Computed values

* LaBi3Mn4O12 (Pm): r²SCAN D(E_F) with spin-orbit interaction 0.13 per eV per atom
* CrAsTe4 (P2/m): r2SCAN+rVV10 D(E_F) with spin-orbit interaction 0.38 per eV per atom